First-principles data

revPBE+D3 predicts that B1 KBr (remark: of the electrons alone, at long wavelengths) has an optical refractive index of 1.58 and a birefringence magnitude of 0.000. Experiment gives KBr (Fm-3m) a refractive index of 1.53.